First-principles data

| formula | space group | case | functional | remark | result |
|---|---|---|---|---|---|
| WPt<sub>3</sub>Ni | C2/c, No. 15 | - | WC | doubtful: it includes the strain energy of another functional's geometry | ΔH<sub>f</sub> -0.25 eV atom⁻¹ |
| Ti5O2 | C2/c | (001) surface, 13.4 Å film | SOGGA | doubtful: it includes the strain energy of another functional's geometry | γ<sub>surf</sub> 2.34 J/m² |
| Cd<sub>4</sub>MnSe<sub>4</sub>Te | I-4, No. 82 | - | HSE06 | - | computed largest eigenvalue gap in the neighborhood of the Fermi level 1.445 eV; computed E<sub>LUMO</sub> − E<sub>HOMO</sub> 1.445 eV; largest on-site spin moment 4.568 Bohr magnetons |
| monoclinic RhInNa<sub>2</sub>Se<sub>4</sub> | P2/m | - | r²SCAN | - | volume per atom 22.2 Å^3/atom |